Benchmark for Na2SnS3·7H2O (P-1)

### Density
| source | value | notes |
|---|---|---|
| r²SCAN+rVV10 | 2.01 g/cm³ | calculated |
| measured | 1.97 g/cm³ | triclinic, directly measured |
| measured | 1.945 g/cm³ | triclinic, calculated from X-ray cell |